Computed values

crystal & space group & case & theory & remark & result & expt. \\
\hline
SrSnN2 & P212121 & - & r²SCAN & - & bulk modulus B 84 GPa & - \\
monoclinic Pr$_2$GeO$_5$ & P2$_1$/c & temperature: 300 & Boltzmann equation in PET-OMat, on a structure that the potential relaxed and DFT didn't & - & directionally averaged lattice contribution to the thermal conductivity at 300 K (MLFF + BTE) 1.50 W/m·K; largest principal value of the lattice thermal conductivity tensor at 300 K (machine learning interatomic potential, phonon BTE) 1.65 W/m·K; MLIP-BTE phonon thermal conductivity at 300 K, minimised over all directions 1.21 W/m·K; lattice thermal conductivity anisotropy ratio κ$_{max}$/κ$_{min}$ at 300 K (BTE, machine-learned potential) 1.36; mean phonon thermal conductivity κ$_{ph}$ at 300 K for isotopically pure material (Boltzmann transport, machine-learned force field) 1.50 W/m·K; mode-averaged relative phonon linewidth ⟨Γ/ω⟩ (MLFF + BTE, 300 K) 3.47 % & - \\
NaSbSe2 & C2/c & (110) surface & r²SCAN & - & surface energy γ 0.20 J m⁻² & - \\
orthorhombic Li$_2$Cu$_7$NbV$_2$Te$_{12}$ & Cmm2 & - & r²SCAN & - & formation energy -0.39 eV/atom & - \\
cubic iron scandium oxide Fe$_3$ScO$_6$ & Ia$\bar{3}$ & - & r²SCAN & - & modulus of elasticity in shear 76 GPa; Young's modulus 202 GPa & - \\
monoclinic ZnAs$_2$ & - & - & PBEsol, with HSE06's band energies & - & acoustic-phonon share of the inverse hole mobility 1/μ$_h$ (nearest 5%) 5 %; τ$_m$ (holes) 32 fs; μ$_h$ (best axis, full matrix elements) 370 cm²/(V s); magnitude of the Seebeck coefficient at a hole concentration of 10¹⁸ cm⁻³ in that model 450 uV/K; HSE06 valence-band density-of-states mass 0.85 m_e; μ(m*$_{DOS}$/m$_0$)^(3/2) for holes 120 cm²/(V s) & - \\
LiYMgF6 & P312 & - & r²SCAN & - & cell volume per atom 12.0 Å^3/atom & - \\
cubic magnesium hafnium nitride MgHf$_3$N$_4$ & Pm$\bar{3}$m & - & r²SCAN & - & current spin polarisation (positive for majority spin) 0.00 %; minimum directional plasma frequency 6.73 eV; max. eigenvalue of the ω$_p$ tensor 6.73 eV; product of bulk resistivity and electron mean free path 12.7 10⁻¹⁶ Ω m²; ρ$_{0λ}$ along the optimal transport axis 12.7 10⁻¹⁶ Ω m²; highest ρλ among the transport axes 12.7 10⁻¹⁶ Ω m² & - \\
orthorhombic Mo$_3$O$_7$F$_2$ & Cmcm & - & r²SCAN & - & smallest principal value of ħω_p 1.21 eV; ratio of the second-largest to the largest principal plasma energy 0.86; total solar absorptance of a smooth, flat surface 51 %; visible light transmittance of a film 200 nm thick 4 %; LSPR quality factor −ε′/ε″ (λ = 555 nm) 0.00; reflectance at 555 nm 22 % & - \\
rhombohedral Bi$_2$SeS$_2$ & R3m & - & perturbation theory (r2SCAN) & - & AMSET input high-frequency relative permittivity 12.9 & - \\
orthorhombic mercury sulfide HgS & Pnma & - & HSE & - & calculated minimum direct band gap 2.99 eV & HgS (P3121): band gap = 2.0 eV (red form) \\
monoclinic potassium manganese oxide KMn$_4$O$_8$ & Cm & - & r²SCAN & - & magnetization M 0.08 μB per atom & - \\
hexagonal Ti$_3$Ru$_3$AsP$_2$ & P$\bar{6}$2m & - & r2SCAN+rVV10 & - & modulus of elasticity in shear 108 GPa; Young's modulus 279 GPa & - \\
tetragonal barium palladium titanium oxide Ba$_2$PdTiO$_5$ & P4/mmm & - & r2SCAN+rVV10 & - & modulus of elasticity in shear 85 GPa; Young's modulus 215 GPa & - \\
RbBaYWO6 & F-43m & temperature: 300 & Boltzmann equation in PET-MAD, on a structure that the potential relaxed and DFT didn't & - & off-diagonal share of the lattice thermal conductivity at 300 K in an MLIP-based BTE calculation 7.79 %; proportion of heat-carrying phonon scattering due to 4-phonon interactions at 300 K (Peierls-Boltzmann equation, machine-learning force field) 10.7 %; thermal-conductivity-weighted median phonon mean free path at 300 K from the BTE with a machine-learning interatomic potential 11.0 nm; a-axis lattice thermal conductivity at 300 K (BTE, machine-learned potential) 3.51 W/m·K; lattice thermal conductivity along the b axis at 300 K from the Boltzmann transport equation with a machine-learning potential 3.51 W/m·K; MLIP-based BTE lattice thermal conductivity along c at 300 K 3.51 W/m·K & - \\
tetragonal potassium sodium aluminum telluride KNaAl$_2$Te$_4$ & P4/mcc & (110) face & r2SCAN+rVV10 & may be polar & surface energy γ 0.75 J m⁻² & - \\
tetragonal ordered PbSe$_{0.2}$S$_{0.8}$ & I4/m & (001) face & r²SCAN & - & surface energy γ 0.18 J m⁻² & - \\
rhombohedral Al$_5$BO$_5$ & R3 & - & r²SCAN & - & mass per unit volume 2.70 g/cm3; formation energy ΔE$_{cp}$ relative to the most competing phases 179 meV/atom; cohesive energy per atom 5.82 eV/atom & - \\
monoclinic nickel vanadium oxide NiV$_2$O$_6$ & P2$_1$/c & - & r2SCAN+U & - & modulus of elasticity in shear 58 GPa; Young's modulus 152 GPa & - \\
MgTi2Ta2O10 & P42/mnm & - & HSE & - & magnetization M 0.00 μB per atom & - \\
monoclinic thallium gold scandium chloride TlAu$_2$ScCl$_6$ & C2/m & - & HSEsol, of the electrons alone, at long wavelengths & - & optical anisotropy Δn 0.192; optical index n 1.757 & - \\
TiGe7O16 & Cmmm & temperature: 300 & Boltzmann equation in PET-MAD, on a structure that the potential relaxed and DFT didn't & - & directionally averaged lattice contribution to the thermal conductivity at 300 K (MLFF + BTE) 27.28 W/m·K; largest principal value of the lattice thermal conductivity tensor at 300 K (machine learning interatomic potential, phonon BTE) 31.88 W/m·K; MLIP-BTE phonon thermal conductivity at 300 K, minimised over all directions 24.56 W/m·K; lattice thermal conductivity anisotropy ratio κ$_{max}$/κ$_{min}$ at 300 K (BTE, machine-learned potential) 1.30; mean phonon thermal conductivity κ$_{ph}$ at 300 K for isotopically pure material (Boltzmann transport, machine-learned force field) 28.20 W/m·K; mode-averaged relative phonon linewidth ⟨Γ/ω⟩ (MLFF + BTE, 300 K) 1.10 % & - \\
Ni4TaNb3Sb4O24 & P1 & - & r2SCAN+U & - & cell volume per atom 11.2 Å^3/atom & - \\
trigonal Cu$_6$Ge$_2$HI$_6$Br & P3m1 & - & HSE06+D3 & - & magnetization M 0.00 μB per atom & - \\
Mg4WO5 & I4/m & - & r2SCAN+U & - & modulus of elasticity in shear 99 GPa; Young's modulus 250 GPa & - \\
tetragonal beryllium platinum sulfide BePt$_4$S$_5$ & P4$_2$/m & - & r²SCAN & - & calculated E$_g$ 1.34 eV & - \\
CuPS & P31 & (0001) surface & r2SCAN+rVV10 & may be polar & surface energy γ 0.69 J m⁻² & - \\
hexagonal scandium niobium boride ScNbB$_4$ & P6/mmm & - & r²SCAN & - & modulus of elasticity in shear 244 GPa; Young's modulus 549 GPa & - \\
trigonal lutetium zirconium nitride Lu$_2$ZrN$_3$ & P$\bar{3}$m1 & - & r²SCAN & - & mass per unit volume 10.48 g/cm3; formation energy ΔE$_{cp}$ relative to the most competing phases 1 meV/atom; cohesive energy per atom 6.83 eV/atom; DOS at E$_F$ 0.16 per eV per atom & - \\
orthorhombic La$_2$Sc$_2$TeSe$_5$ & Amm2 & - & r2SCAN+D4 & - & magnetization M 0.00 μB per atom & - \\
KIn4(PF6)4Br & I4 & - & DD-RSH-CAM with spin-orbit coupling & - & calculated E$_g$ 6.66 eV & - \\
hexagonal potassium vanadium sulfide KV$_6$S$_8$ & P$\bar{6}$ & - & r²SCAN & - & magnetization M 0.00 μB per atom & - \\